First-principles data

DD-RSH-CAM with spin-orbit coupling predicts that PbMgP$_2$ in I-42d, No. 122 has a calculated E$_g$^dir − E$_g$ (DD-RSH-CAM) of 0.00 eV.

DD-RSH-CAM with spin-orbit coupling predicts that Nb$_3$Sr$_2$RbO$_{10}$ in P4/mmm, No. 123 has a calculated E$_g$^dir − E$_g$ (DD-RSH-CAM) of 0.46 eV.

DD-RSH-CAM with spin-orbit coupling predicts that chalcopyrite ZnSiAs2 in I-42d has a calculated E$_g$^dir − E$_g$ (DD-RSH-CAM) of 0.00 eV.

DD-RSH-CAM with spin-orbit coupling gives YSbSe$_3$ in P2$_1$/m, No. 11 a calculated E$_g$^dir − E$_g$ (DD-RSH-CAM) of 0.42 eV.

DD-RSH-CAM with spin-orbit coupling predicts that BiAsSe$_3$ in Pnma, No. 62 has a calculated E$_g$^dir − E$_g$ (DD-RSH-CAM) of 0.15 eV.

DD-RSH-CAM gives aluminum fluoride (AlF$_3$) in Cmcm, No. 63 a calculated E$_g$^dir − E$_g$ (DD-RSH-CAM) of 0.00 eV.

DD-RSH-CAM with spin-orbit coupling predicts that Ga2Si2O7 in P21/c has a calculated E$_g$^dir − E$_g$ (DD-RSH-CAM) of 0.03 eV.

DD-RSH-CAM predicts that CaSiP$_2$ in P4$_1$2$_1$2, No. 92 has a calculated E$_g$^dir − E$_g$ (DD-RSH-CAM) of 0.00 eV.